{"compound": "Ga3Al2As5", "space_group": "I-4m2", "system": "on the lattice of Ga3Al2P5", "method": "HSE06", "theoretical band gap [eV]": 1.88, "experimental value": "Al0.40Ga0.60As (alloy, F-43m): band gap = 1.92 eV (film, 296 K, band-edge photoluminescence peak energy, composition by AES)"}